4H-SiC [P63mc, No. 186], substitutional S on the C site next to a missing Si atom, on a hexagonal C lattice site and a quasi-cubic Si lattice site, total spin moment 2 μB in the 0 charge state and 1 μB in the -1 charge state / DD-r2SCAN (remark: the spin is unsure; such values missed their lab check) / emission width at 0 K (electron capture at charge 0) 0.37 eV / emission width at 0 K (hole capture at charge -1) 0.36 eV